Formula  Symmetry  System  Method  Remark  Calculated band-gap energy [eV]
Mg7CdO8  Pmmm  at the lattice parameters of Mg7ZnO8  DFT-PBEsol  -  3.20
MnNi4  Immm  -  hybrid DFT (HSE06)  doubtful: it relaxed to a cell whose proportions differ from the given one's by over 8%  0.00